DFT results

| crystal | symmetry | functional | result |
|---|---|---|---|
| Ir9LaSr2 | R-3m | r²SCAN | resistivity times mean free path along worst axis 21.5 ×10⁻¹⁶ Ω m² |
| Rh4Ce4Si3 | C2/c | r²SCAN | resistivity times mean free path along worst axis 51.2 ×10⁻¹⁶ Ω m²; spin polarisation of current -59 % |
| Ag3GeTe4 | I-42m | r2SCAN+rVV10 | resistivity times mean free path along worst axis 31.8 ×10⁻¹⁶ Ω m² |
| Ru4NbTi3 | Pmmm | r²SCAN | resistivity times mean free path along worst axis 21.0 ×10⁻¹⁶ Ω m² |
| Pd5Ni2 | C2/c | r²SCAN | resistivity times mean free path along worst axis 14.4 ×10⁻¹⁶ Ω m²; spin polarisation of current 62 % |
| FeNiTe2 | P-4m2 | r2SCAN+rVV10 | resistivity times mean free path along worst axis 53.3 ×10⁻¹⁶ Ω m² |
| ZnRuNi2 | P4/mmm | r²SCAN | resistivity times mean free path along worst axis 22.2 ×10⁻¹⁶ Ω m² |
| Pb3Yb5 | P6_3/mcm | r²SCAN | resistivity times mean free path along worst axis 51.5 ×10⁻¹⁶ Ω m²; spin polarisation of current 18 % |
| MnAl5 | I4/mcm | r²SCAN | resistivity times mean free path along worst axis 23.4 ×10⁻¹⁶ Ω m² |
| SnCuPt2 | Pmmn | r²SCAN | resistivity times mean free path along worst axis 17.1 ×10⁻¹⁶ Ω m² |
| FeZn | Pmma | r²SCAN | resistivity times mean free path along worst axis 20.5 ×10⁻¹⁶ Ω m² |
| AuCuZr | P-6m2 | r²SCAN | resistivity times mean free path along worst axis 13.7 ×10⁻¹⁶ Ω m² |